Calculated properties

* amorphous InGaZnO_x (In/Ga/Zn molar ratio 1/3/6), Zn atom (neighbours O at 1.97, 1.98, 2.07, 2.23 and 2.29 Å; nearest metal Zn at 2.88 Å; 2.5 Å from the defect) at interstitial H (charge +1; as a hydroxyl; nearest metals Zn at 2.3 Å, Zn at 2.4 Å, Zn at 2.5 Å, Ga at 2.8 Å and Zn at 2.8 Å): r2SCAN ΔSCF (remark: not checked against measurements; a learned potential made the glass; without the cell's charged background, about 0.2 eV higher per unit of positive charge) core-level Zn 2p binding-energy shift (relative to its element's mean in the defect-free film) 0.40 eV
* amorphous oxide of Ga and Zn in the atomic ratio 5:1, Zn atom (neighbours O at 1.93, 1.97, 2.03 and 2.05 Å; nearest metal Ga at 3.04 Å), no defects, quench #4: HSE06 ΔSCF on r2SCAN geometries (remark: not checked against measurements; a learned potential made the glass) core-level Zn 2p binding-energy shift (relative to its element's mean in the defect-free film) -0.37 eV
* amorphous In-Ga-Zn oxide (In:Ga:Zn = 1:2:1), nearest metal to an H on metal at an O vacancy holding two H (charge 0): r2SCAN ΔSCF (remark: not checked against measurements; a learned potential made the glass; some sites include a lasting rearrangement of the glass) core-level Zn 2p binding-energy shift (relative to its element's mean in the defect-free film, mean over 4 sites where that is Zn) 0.13 eV, core-level Zn 2p binding-energy shift (relative to its element's mean in the defect-free film, lowest of 4 sites where that is Zn) -0.34 eV, core-level Zn 2p binding-energy shift (relative to its element's mean in the defect-free film, highest of 4 sites where that is Zn) 0.49 eV, scatter (1σ) of the core-level Zn 2p binding-energy shift (over 4 sites where that is Zn) 0.40 eV
* amorphous oxide of Ga and Zn in the atomic ratio 1:2, Zn atom (neighbours O at 1.90, 1.95 and 2.01 Å; H at 1.66 Å; nearest metal Zn at 2.81 Å; 1.66 Å from the defect) at an O vacancy holding one H (charge -1; as H on metal; the missing O was bonded to 4 Zn; nearest metals Zn at 1.7 Å, Zn at 2.0 Å, Zn at 2.3 Å, Zn at 2.7 Å and Zn at 3.3 Å): r2SCAN ΔSCF (remark: not checked against measurements; a learned potential made the glass; it may ionize in a larger cell; metals trap two of the electrons, and in HSE06 such forms are almost never as stable as charge +1; includes a lasting rearrangement of the glass; without the cell's charged background, about 0.2 eV higher per unit of positive charge) core-level Zn 2p binding-energy shift (relative to its element's mean in the defect-free film) 0.28 eV
* amorphous InGaZnO_x (In/Ga/Zn molar ratio 3/1/1), Zn atom (neighbours O at 1.89, 1.96 and 2.05 Å; H at 1.61 Å; nearest metal In at 2.93 Å; 1.61 Å from the defect) at interstitial H (charge -1; as H on metal; nearest metals Zn at 1.6 Å, In at 1.9 Å, In at 3.0 Å, In at 3.4 Å and In at 3.5 Å): HSE06 ΔSCF on r2SCAN geometries (remark: not checked against measurements; a learned potential made the glass; usually not the lowest form at this charge; without the cell's charged background, about 0.2 eV higher per unit of positive charge) core-level Zn 2p binding-energy shift (relative to its element's mean in the defect-free film) 0.04 eV
* amorphous In-Zn oxide (In:Zn = 1:3), Zn atom (with a share of the trapped electrons; neighbours O at 2.00, 2.09 and 2.14 Å; nearest metal Zn at 2.47 Å; 1.85 Å from the defect) at an O vacancy holding one H (charge -1; as H on metal; the missing O was bonded to 1 In and 3 Zn; nearest metals Zn at 1.5 Å, Zn at 1.9 Å, In at 2.2 Å, Zn at 2.7 Å and Zn at 2.9 Å): r2SCAN ΔSCF (remark: not checked against measurements; a learned potential made the glass; it may ionize in a larger cell; metals trap two of the electrons, and in HSE06 such forms are almost never as stable as charge +1; without the cell's charged background, about 0.2 eV higher per unit of positive charge) core-level Zn 2p binding-energy shift (relative to its element's mean in the defect-free film) 0.12 eV
* amorphous InGaZnO_x (In/Ga/Zn molar ratio 2/1/3), metal atom (of those within 4 Å) whose 1s level changes most at an O vacancy (charge +2): LAK ΔSCF on r2SCAN geometries (remark: not checked against measurements; a learned potential made the glass; without the cell's charged background, about 0.2 eV higher per unit of positive charge; some sites include a lasting rearrangement of the glass) core-level Zn 2p binding-energy shift (relative to its element's mean in the defect-free film, lowest of 17 sites where that is Zn) -0.58 eV, core-level Zn 2p binding-energy shift (relative to its element's mean in the defect-free film, highest of 17 sites where that is Zn) 1.16 eV, core-level Zn 2p binding-energy shift (relative to its element's mean in the defect-free film, mean over the 5 sites where it's bonded to 3 O) 0.73 eV, core-level Zn 2p binding-energy shift (relative to its element's mean in the defect-free film, mean over the 11 sites where it's bonded to 4 O) 0.26 eV
* amorphous InGaZnO_x (In/Ga/Zn molar ratio 10/1/1), Zn atom (neighbours O at 1.94, 1.94, 1.96 and 2.17 Å; nearest metal In at 2.97 Å; 2.18 Å from the defect) at an O vacancy (charge +2; the missing O was bonded to 2 In and 2 Zn; nearest metals Zn at 2.2 Å, In at 2.3 Å, In at 2.5 Å, Zn at 2.5 Å and In at 3.4 Å): r2SCAN ΔSCF (remark: not checked against measurements; a learned potential made the glass; without the cell's charged background, about 0.2 eV higher per unit of positive charge) core-level Zn 2p binding-energy shift (relative to its element's mean in the defect-free film) 0.36 eV
* amorphous oxide of In and Zn in the atomic ratio 1:2, Zn atom (with a share of the trapped electrons; neighbours O at 1.94, 1.99 and 2.17 Å; nearest metal Zn at 2.44 Å; 1.83 Å from the defect) at an O vacancy holding one H (charge -1; as H on metal; the missing O was bonded to 4 Zn; nearest metals Zn at 1.8 Å, Zn at 1.8 Å, Zn at 2.0 Å, Zn at 2.1 Å and Zn at 2.9 Å): HSE06 ΔSCF on r2SCAN geometries (remark: not checked against measurements; a learned potential made the glass; it may ionize in a larger cell; metals trap two of the electrons, and in HSE06 such forms are almost never as stable as charge +1; without the cell's charged background, about 0.2 eV higher per unit of positive charge) core-level Zn 2p binding-energy shift (relative to its element's mean in the defect-free film) 0.17 eV
* wurtzite AlN (P63mc), O on N's site next to Zn on Al's site, charge 0, atom: Zn with 3 N at 1.96 to 1.98 Å and 1 O at 2.25 Å, part of the defect: HSE06 ΔSCF on r2SCAN geometries (remark: such values missed their lab check, which had only other elements) core-level Zn 2p binding-energy shift (relative to Zn on Al's site at charge -1) 1.13 eV
* amorphous oxide of In and Zn in the atomic ratio 1:5, Zn atom (neighbours O at 1.86, 1.87 and 1.97 Å; nearest metal Zn at 2.91 Å; 2.49 Å from the defect) at an O vacancy (charge +2; the missing O was bonded to 4 Zn; nearest metals Zn at 1.9 Å, Zn at 2.2 Å, Zn at 2.5 Å, Zn at 2.5 Å and Zn at 3.3 Å): r2SCAN ΔSCF (remark: not checked against measurements; a learned potential made the glass; without the cell's charged background, about 0.2 eV higher per unit of positive charge) core-level Zn 2p binding-energy shift (relative to its element's mean in the defect-free film) 1.11 eV
* amorphous InGaZnO_x (In/Ga/Zn molar ratio 5/1/3), Zn atom (neighbours O at 1.92, 1.95 and 1.98 Å; H at 1.77 Å; nearest metal In at 2.98 Å; 1.76 Å from the defect) at an O vacancy holding one H (charge -1; as H on metal; the missing O was bonded to 4 In; nearest metals In at 1.7 Å, In at 1.8 Å, In at 2.2 Å, In at 2.4 Å and Zn at 3.2 Å): r2SCAN ΔSCF (remark: not checked against measurements; a learned potential made the glass; it may ionize in a larger cell; metals trap two of the electrons, and in HSE06 such forms are almost never as stable as charge +1; without the cell's charged background, about 0.2 eV higher per unit of positive charge) core-level Zn 2p binding-energy shift (relative to its element's mean in the defect-free film) -0.18 eV